## ordered Zr0.5Hf0.5N (space group P4/mmm)
r2SCAN meta-GGA results
formation energy from the elements: -1.91 eV/atom